W2TaSi6 (space group #21) / DFT (r2SCAN) / N(E) within ~0.2 eV of EF: 0.229 states/eV per atom
cubic barium zirconium oxide, [110], [001] shear strain component = +3% / DFT (PBEsol) / lowest zone-center optical phonon frequency (negative if imaginary): 74.72 cm^-1 / direction-averaged optical dielectric constant: 4.938 / isotropically averaged refractive index n(λ → ∞): 2.222; vs expt.: unstrained BaZrO3 (Pm-3m): electronic permittivity 4
CoFe7 (space group #229) / DFT (PBEsol) / average volume per atom: 10.9 A^3/atom
Rb2BiIO6 (space group Fm-3m) / DFT (LDA) (remark: doubtful) / hole conductivity effective mass (directional harmonic mean): 1.081 mₑ